Calculated properties

B3LYP-D4/C-PCM with 12 explicit outer waters gives [Cu(OH)(H2O)]⁰(aq) (linear singlet complex) a mean Cu–O(hydroxo) distance of 1.857 Å, a mean Cu–O(aqua) distance of 1.907 Å, a ⟨nHB⟩ donated to outer-shell waters of 2.5 and an average number of hydrogen bonds accepted from outer-sphere water molecules of 2.